First-principles data

## a-Al-Si-Ti-O (cation ratio Al:Si:Ti = 73:16:11)
r²SCAN with HSE06's shift results
remark: a learned potential made the glass
theoretical Tauc optical gap: 4.51 eV
refractive index at 633 nm: 1.714

## a-Ti-Al-Nb-O (cation ratio Ti:Al:Nb = 51:27:22)
r²SCAN with HSE06's shift results
remark: a learned potential made the glass
theoretical Tauc optical gap: 4.06 eV
refractive index at 633 nm: 2.213